DFT results

[rev-vdW-DF2//r2SCAN+rVV10] clean Ru(0001), reaction Ru(tmm)(CO)3 → C7H5O3Ru* + H* (by C-H scission; Ru(tmm)(CO)3 = tricarbonyl(trimethylenemethane)ruthenium) at a full inhibitor layer of ethanethiol (bound by EtSH → C2H5S* + ½ H2; 6.3 per nm²), less one molecule per cell,, slab cell with a surface area of 1.57 nm² (remark: not checked against measurements; an unconfirmed saddle; the inhibitors move aside, over an unknown barrier): ΔE‡ relative to the separated reactants = 1.84 eV, activation barrier relative to the adsorbed state = 2.22 eV, E_TS(inhibited) − E_TS(uninhibited), each at its best site = 4.88 eV
[RPBE//r2SCAN+rVV10] bare monoclinic ZrO2(-111), reaction Hf(NEtMe)4 → Hf(NEtMe)3* + NEtMe* (dissociative adsorption), lateral cell area of 1.33 nm² (remark: r2SCAN+rVV10 missed its lab check on barriers; a lower path may exist; a more strongly bound state lies off this path; crowded by its periodic images): E_a from the adsorbed state = 0.72 eV, overall activation energy, largest rise from any state to a later one = 1.34 eV
[PBE0-D3(BJ)/SMD//B3LYP-D4] Si-O bond breaking (Ga silicate cluster: Si(OH)3-OGa(OH)2(H2O), attacking species: H2O, assisting species: H3PO4, solvent: water), with 3 extra explicit water molecules and 1 M etchant, via an associative route (remark: this method missed its lab check; the metal has fewer neighbors than in many solids, so may react far more easily than its film; the metal may hold too few waters; forms with a further bridge, which can be much lower, were left out): Gibbs free energy barrier at 25 °C (largest rise from the reactants or any preceding minimum) = 82.7 kJ/mol, common logarithm of the transition-state theory (TST) rate per bond per second in 1 molar etchant at 25 °C = -1.7
[PBEsol ΔSCF on r2SCAN+rVV10 geometries] amorphous SiO2 with 4.1 Si-CH3 groups/nm², O atom (in C2H4O2; bonded to C, and to Si of the surface) of reacted acetic acid (turned into C3H7O2 (with CH3 from the slab, on Si)), surface coverage 0.69 nm⁻² (remark: not checked against measurements; one small patch, and a learned potential made the glass; other products may be lower): ΔBE(O 1s) vs. O bonded to C in AcOH(g) = -1.47 eV
[rev-vdW-DF2 on r2SCAN+rVV10 geometries] one Nb atom on defect-free freestanding single-layer 1T-SnS2 (remark: not checked against measurements; may not be converged; a trap on the path costs more to leave; assumes that the spin changes freely): E_b for penetration through the sheet, from the landing site = 1.16 eV
[r²SCAN] 4H-SiC, diffusion of interstitial Cu, path: the lowest for long-range travel, charge +1 (remark: a rival form or path lies close; not checked against measurements): pressure derivative of the migration barrier, dE_m/dP = 1.9 Å3, biaxial strain sensitivity of the activation energy for migration, (001) plane, tension positive = -19 meV/%, lowest (signed) strain coefficient of the migration energy among orientations, under uniaxial tension along [100] = -49 meV/%, (∂E_m/∂ε)_max over orientations, uniaxial stress along [100], tension positive = 13 meV/%
[r²SCAN] MgO in Fm-3m, interstitial H, in its lowest form at each charge (remark: not checked against measurements): transition level ε(+/-) measured from the VBM = 4.02 eV, linear pressure coefficient of ε(+1/-1) − E_VBM = 19 meV/GPa, rate of change with pressure of E_C − E_T for the (+1/-1) level = 42 meV/GPa
[rev-vdW-DF2] elementary step cyclo[CCH(O)CHCHCHCH2]* + O* -> cyclo[CCH(O)CHCHCHCH]* + OH* on the Rh(211) surface (remark: this method missed its lab check): reaction barrier referenced to the separately adsorbed reactants = 1.36 eV
[r2SCAN-D4/SMD//B3LYP-D4] Si nitride Si-N bond cleavage by HF + H3O⁺ (Si(NHSiH3)(OH)2-NHSiH3 cluster, water as solvent), with 3 extra water molecules treated explicitly, 1 mol L⁻¹ preassembled etchant, via an associative pathway (remark: this method missed its lab check): G_rel of the reactant complex (RC) at 25 °C, with the infinitely separated reactants set to zero = 6.5 kJ/mol, free energy of the Si–F bond-forming transition state TS1 relative to the isolated reactants at 25 °C = 28.6 kJ/mol, G_rel of the 1st intermediate (adduct, T = 25 °C, referenced to separated reactants) = -18.9 kJ/mol, ΔG(separated reactants → TS2) at 25 °C (H transfer) = -3.6 kJ/mol, relative Gibbs energy of the adduct INT2 (25 °C, separated reactants as zero) = -42.0 kJ/mol, ΔG of the product complex vs. separated reactants (25 °C) = -65.0 kJ/mol
[PBEsol + Boltzmann transport] C54 TiSi2(001) under a thin melt-quenched TaN layer, layer of 45 atoms per nm², mean of 2 samples, 157 Å² surface cell, with a the shortest axis and c the longest (remark: the same calculation in r2SCAN missed its lab check on pure metals; a learned potential made the layer; the bare face reconstructs in this cell): diffuse scattering fraction 1 - p (0 for specular scattering) = 0.809, thickness-normalized surface resistivity contribution, Δρ·t per surface, thick film, current-direction average = 13.34 μΩ cm nm, Δρ·d per surface, thick-film limit, I ∥ [100] = 14.85 μΩ cm nm, Δρ·d per surface, thick-film limit, I ∥ [010] = 11.82 μΩ cm nm
[LDA] anatase-phase TiO2 in which 1 Mg and 2 Sb replace Ti atoms in a cell of 8 formula units, relaxed to zero stress, lowest-energy configuration sampled, SG P2, axes as in ideal anatase, a ≤ b (remark: not checked against measurements; includes local shifts around the defects): average polar displacement of Ti along a = 0.010 Å, avg. Ti polar shift ∥ b = 0.010 Å, average polar shift of Ti in the c direction = 0.000 Å, P_ion (formal charges) = 1.3 μC/cm2
[ωB97M-V//ωB97X-D3(BJ)] gaseous IrOI2, name: diiodooxoiridium (remark: a ground state's spin is unsure): E(cation, optimized) − E(cation, neutral geometry) = -0.11 eV
[ωB97M-V//r2SCAN+rVV10] H/Si(001)-(2×1), reaction Ge2H6(g) + H* → GeH3* + GeH4(g) (exchange with a surface group; the molecule's Ge atom gives one of its own H atoms to the leaving group, and takes the surface's) at a surface Si atom, lateral cell area of 2.36 nm² (remark: not checked against measurements): E_ads before reaction (negative = bound) = -0.49 eV, reaction energy ΔE, separated reactants → separated products = -0.16 eV, product-complex energy relative to the separated reactants (products adsorbed, not yet desorbed) = -0.37 eV, E_des (product) = 0.21 eV
[r²SCAN] amorphous InGaO_x (In/Ga = 1/1), In atom (bonded to 5 O; 3.52 Å from the defect) at an O vacancy (charge +2; the missing O was bonded to 1 In and 3 Ga; nearest metals In at 2.0 Å, Ga at 2.3 Å, Ga at 2.5 Å, Ga at 2.6 Å and Ga at 2.9 Å) (remark: not checked against measurements; a learned potential made the glass; without the cell's charged background, about 0.2 eV higher per unit of positive charge; with the core hole its sign may differ): initial-state contribution to the In 1s binding energy shift from the average over In atoms in the defect-free film = 0.11 eV, defect-induced initial-state shift in the In 1s binding energy of the same atom = -0.23 eV
[r2SCAN+rVV10] tetragonal BaTiO3(001) thin film (space group P4mm) with iridium (001) top and bottom electrodes shorted together, 17 cation planes thick, ending in TiO2, fcc Ir strained to fit the film, abrupt single-domain model (remark: this method missed its lab check; carriers spilled into the film in r2SCAN+rVV10, so barriers and fields reflect a pinned band edge, not the interface; includes any change in the interface's bonding): change in electron Schottky barrier height on polarization reversal (P away from minus toward the electrode) = 0.70 eV, thick-film-scaled change in the interfacial barrier E_C − E_F on ferroelectric switching (P away from minus toward the electrode) = 1.11 eV, effective screening length of the metal–ferroelectric interface = 0.142 Å
[r2SCAN on r2SCAN+rVV10 geometries] amorphous-phase Zr2Al2O7, reaction Al-O + H2O → Al-OH + H-O of one molecule with one Al-O bond, for cleavage of an individual 1.81 Å Al–O bond chosen for a low-lying transition state, target Al bearing 5 O, departing O shared by 1 Al and 2 Zr at 101° and 125° to that bond (remark: the same calculation in r2SCAN+rVV10 missed its lab check on reaction energies; a learned potential made the glass; other bonds change too; the search is unsure in glasses with a metal; the attacked bond doesn't fully break): energy of the product minus that of the free molecule plus the empty glass = 0.09 eV
[r2SCAN molecular dynamics] bare monoclinic HfO2(-111), one impact of a neutral 5 eV H atom, incident along the normal, aimed at a point 0.1 Å from the highest Hf atom, on a line that passes 1.69 Å from O at the top and 0.10 Å from Hf 0.9 Å below the top, slab at 0 K, depths below the host's highest atom, negative above it (remark: one trajectory, not a mean): E_kin,proj(t = 0.3 fs) = 5.03 eV, E_kin,proj(t = 2.3 fs) = 5.08 eV, E_kin,proj(t = 4.3 fs) = 5.18 eV, E_kin,proj(t = 6.3 fs) = 4.87 eV, E_kin,proj(t = 9.2 fs) = 0.06 eV, E_kin,proj(t = 10 fs) = 1.21 eV
[harmonic transition-state theory on r2SCAN+rVV10//rev-vdW-DF2] splitting of an adsorbed N2 molecule into 2 N adatoms on Cu(111) (remark: the same calculation in rev-vdW-DF2 missed its lab check on barriers): log10(k_f/s⁻¹) at 200 °C = -28.8, log10(k_f/s⁻¹) at 300 °C = -22.2, log10(k_f/s⁻¹) at 400 °C = -17.5, lg(k_rev/s⁻¹) at 300 °C, site-normalised, unit coverages = 1.8, log10 of the reaction probability per gas-surface collision at 300 °C = -34.4
[rev-vdW-DF2] *TiCl4 + *H → *TiCl3 + *HCl over Si-terminated TiSi(210) (cell axes b < c < a) (remark: this method missed its lab check): reaction barrier referenced to the separately adsorbed reactants = 1.43 eV
[r2SCAN on r2SCAN+rVV10 geometries] Hf in place of Al at the 180° domain wall on (10-10) in wurtzite AlN, the zigzag inversion boundary IDB*, at +4% biaxial strain across the polar axis, charge +1, one defect per 94 Å² of wall, wall moving held flat (remark: not checked against measurements; uncorrected for its images' field, which can attract the wall): E_a for the wall step through the defect, easier direction = 1.780 eV, domain-wall step barrier through the defect, harder direction = 1.855 eV, overall migration barrier of the domain wall past the defect in the easier direction = 2.148 eV, overall energy barrier for the domain wall to pass the defect, harder direction = 2.181 eV
[r²SCAN] Al substituting for Ni at the Σ5 (210)[001] symmetric tilt grain boundary in CsCl-type NiAl, 2.73 solute atoms per nm²: shortest Al–Ni interatomic distance = 2.39 Å, minimum Al–Al separation = 2.59 Å, grain boundary expansion relative to the clean boundary, measured along the boundary normal = 0.14 Å
[PBE0-D3(BJ)/SMD//B3LYP-D4] conversion of H3PO4 and SiH2(GeH3)2 to P(O)(OH)2(OSiH2GeH3) and GeH4 in an aqueous medium, purely implicit solvation in pure water, undissociated molecules at 1 M (remark: checked against only a few measurements): ΔG_rxn at 25 °C = -39.0 kJ/mol
[LAK on r2SCAN geometries] amorphous In2O3, In atom (bonded to 5 O; 2.54 Å from the defect) at an O vacancy (charge +2; the missing O was bonded to 3 In; nearest metals In at 2.1 Å, In at 2.5 Å, In at 3.3 Å, In at 3.4 Å and In at 3.5 Å) (remark: such values missed their lab check, which had only other elements; a learned potential made the glass; includes a lasting rearrangement of the glass): ¹¹⁵In NQCC (C_Q) = 345 MHz
[r2SCAN+rVV10] amorphous Si3N4 with 4.3 NH2 and 4.3 NH per 100 Å² of surface, reaction N-H* + MoCl5 → N-MoCl4* + HCl at a full inhibitor layer of pinacolborane (bound by HBpin + H* → BC6H12O2* + H2; 1.7 per nm²), slab cell with a surface area of 1.16 nm² (remark: not checked against measurements; its edge-sharing tetrahedra may be unusually reactive; one patch of a glass that a learned potential made; the slab has a lower form): ΔE‡ relative to the separated reactants = 0.14 eV, activation barrier relative to the adsorbed state = 1.07 eV, E_TS(inhibited) − E_TS(uninhibited), each at its best site = 1.14 eV